Simulation summary

Calculations on Ir1 Si1 V6 in Pm-3 (u: 6.9, j: 0.88, double counting: fixed, bands: r2scan, kelvin: 600) with r2SCAN+DMFT at 600 K with U = 6.9 eV, J = 0.88 eV and a fixed double counting, paramagnetic yield a band gap of the paramagnetic state from DMFT of 0.0 eV, an effective mass enhancement from dynamical mean-field theory of 1.40, a DMFT-calculated electronic heat capacity coefficient per f.u. of 25.9 mJ/(mol K²), a largest dynamically screened local magnetic moment along a single axis in the paramagnetic phase (DMFT) of 0.28 μ_B and a largest instantaneous local magnetic moment along one axis from DMFT of 2.02 μ_B.
With PBEsol+DMFT at 600 K with a fixed double counting, paramagnetic, we obtain for N3 V1 Zr2 in Immm a band gap of the paramagnetic state from DMFT of 0.0 eV, a largest instantaneous local magnetic moment along one axis from DMFT of 2.44 μ_B and a largest dynamically screened local magnetic moment along a single axis in the paramagnetic phase (DMFT) of 1.99 μ_B.
With PBEsol+DMFT at 600 K with a fixed double counting, paramagnetic, we obtain for C15 HfCr2 a band gap of the paramagnetic state from DMFT of 0.0 eV, an effective mass enhancement from dynamical mean-field theory of 1.27, a DMFT-calculated electronic heat capacity coefficient per f.u. of 5.0 mJ/(mol K²), a largest instantaneous local magnetic moment along one axis from DMFT of 2.11 μ_B and a largest dynamically screened local magnetic moment along a single axis in the paramagnetic phase (DMFT) of 0.23 μ_B.
Calculations on Mn1 Pr1 Rh1 Si2 in I-4m2 with PBEsol+DMFT at 600 K with a fixed double counting, paramagnetic (remark: 4f levels left out; 4f moments left out) yield a band gap of the paramagnetic state from DMFT of 0.0 eV, a largest instantaneous local magnetic moment along one axis from DMFT of 3.19 μ_B and a largest dynamically screened local magnetic moment along a single axis in the paramagnetic phase (DMFT) of 2.88 μ_B.